monoclinic BaAs2Cl8 (space group C2/m) by PET-MAD-S 1.6+D3(BJ) (machine-learned potential) -> volume 27.6 Å³ per atom